{"formula": "GaP (110) surface, no adsorbates", "case": "etch step *GaBr2 + HBr(g) → *GaBr2-Br + H (on 1 P), where Br is shared with Ga (HBr splitting its H-Br bond; once the site has reacted with 2 HBr), surface area of 1.25 nm² per cell", "xc": "r2SCAN+rVV10", "length of the Ga–Br bond formed in the reaction, in the product geometry [Å]": 2.43}